First-principles data

W2C (space group P-31m), F trapped at a vacancy of C, the lowest of the inequivalent C sites, F next to 6 W and 1 C by r²SCAN+rVV10 on rescaled r²SCAN geometries (remark: not checked against measurements; includes the vacancy's move to another kind of site) => Eb of interstitial F to the vacancy (no ZPE, Eb > 0 for attraction) 0.06 eV, vacancy trap binding energy for the fluorine interstitial (attraction positive, r2SCAN ZPVE included) 0.05 eV
TiTaN2 (space group I4_1/amd, #141), one F atom captured by the Ta monovacancy, F, neighbour shell 6 N/2 Ta/1 Ti, one Ti sitting on an Ta site instead of its own by r²SCAN+rVV10 on rescaled r²SCAN geometries (remark: not checked against measurements; the real crystal is probably full of vacancies, unlike this ideal one; the lone vacancy reconstructs, with one Ti atom moved from its own site to a site of Ta) => Eb of interstitial F to the vacancy (no ZPE, Eb > 0 for attraction) 1.67 eV, vacancy trap binding energy for the fluorine interstitial (attraction positive, r2SCAN ZPVE included) 1.67 eV
WSi2 (space group I4/mmm, #139), one F atom captured by the W monovacancy, nearest neighbors of F: 1 Si by RPBE on rescaled r²SCAN geometries (remark: not checked against measurements) => Eb of interstitial F to the vacancy (no ZPE, Eb > 0 for attraction) 4.34 eV, vacancy trap binding energy for the fluorine interstitial (attraction positive, r2SCAN ZPVE included) 4.36 eV
Re (space group P6_3/mmc, #194), F bound to a monovacancy, nearest neighbors of F: 3 Re by r²SCAN+rVV10 on rescaled r²SCAN geometries (remark: not checked against measurements) => Eb of interstitial F to the vacancy (no ZPE, Eb > 0 for attraction) 3.60 eV, vacancy trap binding energy for the fluorine interstitial (attraction positive, r2SCAN ZPVE included) 3.64 eV